First-principles data

1. Zn₂FeRu(P₂O₇)₂(1 1̄ 0) slab in P1̄: the study of a molecule's splitting in DFT (r²SCAN, on a path from the gas that only a learned potential relaxed) (remark: on (1−10)) barrier to splitting gaseous H2 in r2SCAN 0 eV
2. Mg₃₂OTe₃₁(1 1 0) slab in P4̄3m: r2SCAN (remark: on the Mg8OTe7 side of (110), next to Mg and O) barrier to splitting gaseous H2 in r2SCAN 0.8 eV, barrier to splitting adsorbed H2 in r2SCAN 0.90 eV, transition-state energy for splitting H2 in r2SCAN 0.80 eV, energy of H2's fragments side by side in r2SCAN 0.45 eV
3. Mg2CrV6O12 in Cc, (010) surface: r2SCAN (remark: on the first side of (010), next to Cr and V) barrier to splitting gaseous H2 in r2SCAN 1.11 eV, transition-state energy for splitting H2 in r2SCAN 1.11 eV, energy of H2's fragments side by side in r2SCAN 0.57 eV
4. Li₂MgO₂(2 0 1) slab in Pmma: r2SCAN (remark: on (201), nearest to Li and O) barrier to splitting gaseous H2 in r2SCAN 0.08 eV, barrier to splitting adsorbed H2 in r2SCAN 0.16 eV, transition-state energy for splitting H2 in r2SCAN 0.08 eV
5. Ni₂GaSn(0 1 0) slab in Pmn2₁: r2SCAN (remark: on (010), nearest to Ni) barrier to splitting gaseous H2 in r2SCAN 0.3 eV
6. Hf₄TlC₃Bi(0 0 1) slab in P2₁/m: r2SCAN (remark: on (001), next to Tl) barrier to splitting gaseous H2 in r2SCAN 0.73 eV, transition-state energy for splitting H2 in r2SCAN 0.73 eV, energy of H2's fragments side by side in r2SCAN 0.02 eV
7. BaCdOTe in R3m, (11-20) surface: r2SCAN (remark: on (11−20), next to Ba and O) barrier to splitting gaseous H2 in r2SCAN 0.52 eV, barrier to splitting adsorbed H2 in r2SCAN 0.59 eV, transition-state energy for splitting H2 in r2SCAN 0.52 eV
8. Y₂MgNSe₂F(2 0 1) slab in P1̄: r2SCAN (remark: on (201), next to N and Y) barrier to splitting gaseous H2 in r2SCAN 0.19 eV, barrier to splitting adsorbed H2 in r2SCAN 0.35 eV, transition-state energy for splitting H2 in r2SCAN 0.19 eV, energy of H2's fragments side by side in r2SCAN -0.63 eV
9. Li₂RhSb(1 1 1) slab in F4̄3m: r2SCAN (remark: on the second side of (111), nearest to Rh) barrier to splitting gaseous H2 in r2SCAN 0.13 eV, barrier to splitting adsorbed H2 in r2SCAN 0.19 eV, transition-state energy for splitting H2 in r2SCAN 0.13 eV, energy of H2's fragments side by side in r2SCAN -0.72 eV
10. CuInS₂(1 2 0) slab in Pna2₁: r2SCAN (remark: on (120), next to In and S) barrier to splitting gaseous H2 in r2SCAN 0.58 eV, barrier to splitting adsorbed H2 in r2SCAN 0.65 eV, transition-state energy for splitting H2 in r2SCAN 0.58 eV, energy of H2's fragments side by side in r2SCAN -0.37 eV
11. CeSnGe(1 1 1) slab in Cmcm: r2SCAN (remark: on (111), next to Ce and Ge) barrier to splitting gaseous H2 in r2SCAN 0.54 eV, barrier to splitting adsorbed H2 in r2SCAN 0.71 eV, transition-state energy for splitting H2 in r2SCAN 0.54 eV, energy of H2's fragments side by side in r2SCAN 0.52 eV
12. HfTiSi₃Se(0 1 0) slab in Cmcm: r2SCAN (remark: on (010), next to Hf and Se) barrier to splitting gaseous H2 in r2SCAN 2.16 eV, transition-state energy for splitting H2 in r2SCAN 2.16 eV, energy of H2's fragments side by side in r2SCAN 1.87 eV
13. Sc4TeS2 in Cmcm, (130) surface: the study of a molecule's splitting in DFT (r²SCAN, on a path from the gas that only a learned potential relaxed) (remark: on (130)) barrier to splitting gaseous H2 in r2SCAN 0 eV
14. Y₆Mg₃O₂N₂Se₆F₂(1 2̄ 2) slab in P1̄: r2SCAN (remark: on (1−22), next to N and Y) barrier to splitting gaseous H2 in r2SCAN 0.19 eV, barrier to splitting adsorbed H2 in r2SCAN 0.36 eV, transition-state energy for splitting H2 in r2SCAN 0.19 eV, energy of H2's fragments side by side in r2SCAN -0.27 eV
15. Sc5ZrGe3Se3 in Cm, (10-1) surface: r2SCAN (remark: on the first side of (10−1), next to Ge and Zr) barrier to splitting gaseous H2 in r2SCAN 0.21 eV, barrier to splitting adsorbed H2 in r2SCAN 0.51 eV, transition-state energy for splitting H2 in r2SCAN 0.21 eV, energy of H2's fragments side by side in r2SCAN 0.20 eV
16. LuGe(0 1 0) slab in Cmcm: r2SCAN (remark: on (010), next to Lu) barrier to splitting gaseous H2 in r2SCAN 0.29 eV, barrier to splitting adsorbed H2 in r2SCAN 0.49 eV, transition-state energy for splitting H2 in r2SCAN 0.29 eV, energy of H2's fragments side by side in r2SCAN -0.67 eV
17. HoGa₂(1 1 2) slab in Imma: r2SCAN (remark: on (112), next to Ho) barrier to splitting gaseous H2 in r2SCAN 0.04 eV, barrier to splitting adsorbed H2 in r2SCAN 0.25 eV, transition-state energy for splitting H2 in r2SCAN -0.02 eV
18. Ba₂Sr₃CaSi₂O₁₀(1 1 1) slab in Cmmm: the study of a molecule's splitting in DFT (r²SCAN, on a path from the gas that only a learned potential relaxed) (remark: on the first side of (111)) barrier to splitting gaseous H2 in r2SCAN 0 eV
19. Y₄Ga₂O₉(1 0 1̄) slab in P2₁/c: r2SCAN (remark: on (10−1), with the saddle 0.05 eV below the gas) barrier to splitting gaseous H2 in r2SCAN 0 eV
20. NiCu8P3 in P63, (0001) surface: r2SCAN (remark: on the first side of (0001), next to Ni) barrier to splitting gaseous H2 in r2SCAN 0.52 eV, barrier to splitting adsorbed H2 in r2SCAN 0.71 eV, transition-state energy for splitting H2 in r2SCAN 0.52 eV
21. Ni₂Cu₂Zn₃Ge(1 1 0) slab in Pn3̄m: r2SCAN (remark: on the NiCuZnGe side of (110), next to Ni) barrier to splitting gaseous H2 in r2SCAN 0.18 eV
22. rock-salt TiN(1 0 0) slab: r2SCAN (remark: on (100), next to N and Ti) barrier to splitting gaseous H2 in r2SCAN 0.81 eV, barrier to splitting adsorbed H2 in r2SCAN 0.90 eV, transition-state energy for splitting H2 in r2SCAN 0.81 eV, energy of H2's fragments side by side in r2SCAN 0.74 eV
23. NaTi₂W₄Bi₂(0 0 1) slab in I4/mmm: r2SCAN (remark: on (001), next to Bi and Na) barrier to splitting gaseous H2 in r2SCAN 1.39 eV, transition-state energy for splitting H2 in r2SCAN 1.39 eV
24. ZrPbB(0001) slab in R3̄m: r2SCAN (remark: on (0001), next to Pb) barrier to splitting gaseous H2 in r2SCAN 1.45 eV, transition-state energy for splitting H2 in r2SCAN 1.45 eV, energy of H2's fragments side by side in r2SCAN 1.02 eV